Simulation summary

The (100) surface of Ag4BaSb2 in P42/mnm, No. 136 (8.5 Å film) was studied in HSE06, where its calculated energy band gap equals 0.00 eV. The (001) surface of CaFeGe2O6 in C2/c (10.4 Å film) was studied in PBEsol, where its calculated energy band gap equals 0.26 eV. Within WC, the (101) surface of WPd5Cu4 in P4/mmm (11.0 Å film) is found to have a calculated energy band gap of 0.00 eV. The (010) surface of Bi4SeTe5 in C2/m, No. 12 (8.7 Å film) was studied in PBEsol, where its calculated energy band gap equals 0.15 eV. The (110) surface of ScZr4Cu in P4/mmm (6.7 Å film) was studied in HSE06, where its calculated energy band gap equals 0.00 eV. Within HSE03, a film with its surfaces parallel to the (001) planes of Bi2Pd4Sr (about 11 Å thick (on the ordered crystal's own axes), with Sb for the outermost Bi) is found to have a calculated energy band gap of 0.00 eV. Within HSE12s, the (010) surface of ZrPdSn in Pnma (9.0 Å film) is found to have a calculated energy band gap of 0.00 eV. The (11-20) surface of C3Cr2NTi2 in R-3m, No. 166 (7.3 Å film) was studied in r2SCAN, where its calculated energy band gap equals 0.00 eV.